With RPBE ΔSCF on r²SCAN+rVV10 geometries, we obtain for a C atom (bonded to 2 H, N and C; C-N 1.49 Å, C-C 1.52 Å; one of 2 alike) of intact adsorbed SiH2(NEt2)2 on (0001) face of ruthenium with 25% of its hcp hollows filled by oxygen in a 2×2 superstructure (surface coverage 0.57 nm⁻²) (remark: not checked against measurements; partly dissociated, with a bond stretched by over 18%; at best metastable, as a reacted form is lower; a bond of the surface opens) a core-level C 1s binding-energy shift (relative to C bonded to 2 H, N and C in gaseous SiH2(NEt2)2, after adding the adsorbate-free surface's work function) of -0.25 eV.

Calculations on a C atom (in C6H16N2Zr; bonded to 2 H, N and C; one of 2 alike) of the adsorbed product of the step O-H* + O-Zr(NEtMe)3* → (O)2Zr(NEtMe)2* + HNEtMe (earlier: Zr(NEtMe)4 binds at O-H and loses NEtMe as HNEtMe) on amorphous InGaZnO4 with a surface OH density of 6.9 nm⁻² (surface coverage 0.86 nm⁻²) with HSE06 ΔSCF on r²SCAN+rVV10 geometries (remark: not checked against measurements; one small patch, and a learned potential made the glass; the surface is metastable, as it has a lower form; the product may have lower forms) yield a C 1s core-electron binding-energy shift referenced to the C with 2 H, N and C neighbours in gas-phase TEMAZr of -0.48 eV.

Calculations on a C atom (bonded to 3 H and Si; one of 3 alike) of intact adsorbed SiMe3(OH) on adsorbate-free Ir (111) facet (surface coverage 0.98 nm⁻²) with RPBE ΔSCF on r²SCAN+rVV10 geometries (remark: not checked against measurements) yield a core-level C 1s binding-energy shift (relative to C bonded to 3 H and Si in gaseous SiMe3(OH), after adding the adsorbate-free surface's work function) of -0.64 eV.

With r²SCAN ΔSCF on r²SCAN+rVV10 geometries, we obtain for a C atom (bonded to 3 H and N; C-N 1.46 Å; one of 7 alike) of intact adsorbed Ti(NMe2)4 on bare, unpassivated (-111) surface of the monoclinic polymorph of ZrO2 (surface coverage 0.75 nm⁻²) (remark: not checked against measurements) a ΔBE(C 1s) referenced to C with 3 H neighbors and one N neighbor in gaseous Ti(NMe2)4, 8-atom average of -0.52 eV, an initial-state part of the C 1s shift (relative to C bonded to 3 H and N in gaseous Ti(NMe2)4, a mean over 8 such atoms) of 0.59 eV and a final-state (screening) part of the C 1s shift (relative to C bonded to 3 H and N in gaseous Ti(NMe2)4, a mean over 8 such atoms) of -1.11 eV.

With PBEsol ΔSCF on r²SCAN+rVV10 geometries, we obtain for a C atom (in C4H10Al; bonded to 2 H, C and Al; one of 2 alike) of reacted AlEt3 (split into C4H10Al (on Ge) and C2H5 (on Ge)) on adsorbate-free Ge(100) with buckled Ge-Ge dimers in a p(2×2) arrangement (surface coverage 0.78 nm⁻²) (remark: not checked against measurements; other products may be lower) a C 1s BE shift from C bound to 2 H, C and Al in gas-phase TEAl of -1.05 eV.

With r²SCAN ΔSCF, we obtain for a nearest-neighbor Ge_C–Al_C pair in diamond (C) (charge +1, atom: C with 3 C at 1.51 to 1.53 Å and 1 Ge at 1.82 Å, 1.8 Å from the defect) (remark: such values missed their lab check; one k-point can split like atoms by about 0.3 eV) a C 1s core-level shift relative to the perfect crystal of -0.56 eV, a C 1s BE shift due to initial-state effects, relative to the perfect lattice of -0.40 eV and a screening contribution to the C 1s binding-energy shift with respect to the pristine crystal of -0.16 eV.

Calculations on a C atom (in a molecule with no bond to the surface; bonded to 3 C) of intact adsorbed benzaldehyde on OH/H-terminated Si(100)-(2×1) (one of each per dimer, all OH on the same side of the dimer row) (surface coverage 0.85 nm⁻²) with PBEsol ΔSCF on r²SCAN+rVV10 geometries (remark: not checked against measurements; the surface is metastable, as it has a lower form; at best metastable, as a reacted form is lower; less sure, as electrons probably drifted into a level that the hole pulls down) yield a core-level C 1s binding-energy shift (relative to C bonded to 3 C in gaseous benzaldehyde) of -0.61 eV.

With PBEsol ΔSCF on r²SCAN+rVV10 geometries, we obtain for a C atom (bonded to 3 H and N; one of 4 alike) of intact adsorbed W(NtBu)2(NMe2)2 on adsorbate-free Cu (111) facet (surface coverage 0.67 nm⁻²) (remark: not checked against measurements) a core-level C 1s binding-energy shift (relative to C bonded to 3 H and N in gaseous W(NtBu)2(NMe2)2, after adding the adsorbate-free surface's work function) of -0.53 eV.

With RPBE ΔSCF on r²SCAN+rVV10 geometries, we obtain for a C atom (in C2H3O; bonded to O and C, and to 3 Ti of the surface) of reacted acetic acid (split into C2H3O (on Ti) and OH (on Ti)) on adsorbate-free Ti (0001) facet (surface coverage 0.84 nm⁻²) (remark: not checked against measurements; other products may be lower) a C 1s binding energy shift with respect to C bound to 2 O and another C in gaseous AcOH (adsorbate-free surface's work function added) of -6.23 eV.

With PBEsol ΔSCF on r²SCAN+rVV10 geometries, we obtain for a C atom (in C2H5O; bonded to 2 H, O and C) of reacted EtOH (split into C2H5O (on Ta) and H (on Ta)) on bare θ-TaN(0001), ending in Ta (surface coverage 1.12 nm⁻²) (remark: not checked against measurements; the surface is metastable, as it has a lower form; other products may be lower) a core-level C 1s binding-energy shift (relative to C bonded to 2 H, O and C in gaseous EtOH, after adding the adsorbate-free surface's work function) of -0.75 eV.

With HSE06 ΔSCF on r²SCAN+rVV10 geometries, we obtain for a C atom (bonded to H and 2 C; one of 5 alike) of intact adsorbed SiPh(OMe)3 on (-111)-oriented monoclinic HfO2 after surface hydroxylation (2.3 × 10¹⁴ terminal and 2.3 × 10¹⁴ bridging OH groups/cm²) (surface coverage 0.76 nm⁻²) (remark: not checked against measurements) a core-level C 1s binding-energy shift (relative to C bonded to H and 2 C in gaseous SiPh(OMe)3, a mean over 5 such atoms) of -0.76 eV.

With RPBE ΔSCF on r²SCAN+rVV10 geometries, we obtain for a C atom (in C8H10O2Ru; bonded to O and Ru, and to Pt of the surface; one of 2 alike) of the adsorbed product of the step Ru(dmbd)(CO)3 → Ru(dmbd)(CO)2* + CO* (dmbd = 2,3-dimethylbutadiene) on (111) surface of platinum with 25% of its fcc hollows occupied by oxygen in a 2×2 superstructure (surface coverage 0.94 nm⁻²) (remark: not checked against measurements; the program warned about the relaxation's electronic state; the product may have lower forms) a C 1s core-level shift (CLS), vacuum-referenced by adding the adsorbate-free surface's work function, from the C with bonded neighbors O and Ru in gaseous Ru(dmbd)(CO)3 of -1.60 eV.

With PBEsol ΔSCF on r²SCAN+rVV10 geometries, we obtain for a C atom (in C16H41N4Ta; bonded to N and 3 C) of reacted Ta(NtBu)(NEt2)3 (turned into C16H41N4Ta (with H2 from the slab, on O)) on amorphous Al2O3 with a surface OH density of 7.2 nm⁻² (surface coverage 0.45 nm⁻²) (remark: not checked against measurements; one small patch, and a learned potential made the glass; the surface is metastable, as it has a lower form; other products may be lower) a core-level C 1s binding-energy shift (relative to C bonded to N and 3 C in gaseous Ta(NtBu)(NEt2)3) of -0.08 eV.

Calculations on a C atom (bonded to 2 C and N) of intact adsorbed aniline on Si0.5Ge0.5(100)-(2×1):Cl with one Cl per dimer atom (surface coverage 0.82 nm⁻²) with PBEsol ΔSCF on r²SCAN+rVV10 geometries (remark: not checked against measurements; one random arrangement of the alloy) yield a ΔBE(C 1s) vs. C bonded to N and 2 C in C6H5NH2(g) of 0.04 eV.

Calculations on a C atom (in C4H10N; bonded to 3 H and C; C-C 1.51 Å) of reacted Hf(NEt2)4 (split into C12H30HfN3 (on O) and C4H10N (on Mo)) on Mo(110)-(2×1)-O (θ = 1/2, 3-fold hollow sites) (surface coverage 0.55 nm⁻²) with PBEsol ΔSCF on r²SCAN+rVV10 geometries (remark: not checked against measurements; other products may be lower) yield a core-level C 1s binding-energy shift (relative to C bonded to 3 H and C in gaseous Hf(NEt2)4, after adding the adsorbate-free surface's work function) of -0.37 eV.

With PBEsol ΔSCF on r²SCAN+rVV10 geometries, we obtain for a C atom (bonded to 3 F and C; C-F 1.34 to 1.37 Å, C-C 1.49 Å) of intact adsorbed hexafluoroacetylacetone (enol) on TiN(111) with a full NH adlayer extending the nitrogen sublattice (surface coverage 1.08 nm⁻²) (remark: not checked against measurements; an idealized termination; a bond of the surface opens) a core-level C 1s binding-energy shift (relative to C bonded to 3 F and C in gaseous Hhfac, 1.32, 1.34, 1.35 and 1.54 Å from its heavy neighbours, after adding the adsorbate-free surface's work function) of -3.86 eV.